Compound; Symmetry; Theory; Remark; ΔEf [eV/atom]
Mg3BeSe4; I-42m; vdW-DF3-opt2; -; -1.14
GaNaSe2; I-42d; DFT-LDA; -; -0.86
Ni2Co2AsP; Imma; HSE06 hybrid DFT; -; -0.23
LaPdGe2Sn; I4mm; r2SCAN meta-GGA; -; -0.66
CrMgF6; R-3; vdW-DF-cx; doubtful: it includes the strain energy of another functional's geometry; -2.99
Mg3Sc4Ta; P4/mmm; GGA-PBEsol; -; 0.03
VMo2C2; R-3m; rev-vdW-DF2; -; -0.28
PdK2F3Cl; Amm2; WC; -; -1.95
Al4Co2Rh; R-3m; vdW-DF2; -; -0.62
Ba2GaBiO6; Fm-3m; MACE-MPA-0+D3(BJ) (machine-learned potential); -; -2.18
Mg5Se3Te2; R3m; GGA-PBEsol; -; -1.04
BeLiAs; P63mc; r2SCAN+D4; -; -0.56
Ti2IrAg; P4/mmm; rMS-RPBEl; -; -0.40
ZnPtSc; Cmcm; SevenNet-l3i5 (machine-learned potential); -; -0.95
BaTi2O5; C2; r2SCAN meta-GGA; -; -3.40
In2Li2Se3Te; C2; r2SCAN meta-GGA; -; -0.98